First-principles data

According to HSE06 on r2SCAN geometries, an In atom (bonded to 6 O; 3.46 Å from the defect) at an O vacancy holding one H (charge -1; as H on metal; the missing O was bonded to 2 In and 1 Ga; nearest metals In at 1.8 Å, Ga at 2.1 Å, In at 2.4 Å, In at 3.5 Å and Ga at 3.5 Å) in amorphous InGaZnO4 (cooled at 270 K/ps) (remark: such values missed their lab check, which had only other elements; a learned potential made the glass; it may ionize in a larger cell; metals trap two of the electrons, and in HSE06 such forms are almost never as stable as charge +1; the sign means little, as η is near 1) has an indium-115 quadrupolar coupling C_Q of -208 MHz.

According to HSE06 on r2SCAN geometries, an In atom (bonded to 5 O at 2.08 to 2.21 Å) in amorphous In-Zn-O with In:Zn = 1:1 (defect-free, quenched sample 1) (remark: such values missed their lab check, which had only other elements; a learned potential made the glass) has an indium-115 quadrupolar coupling C_Q of 361 MHz.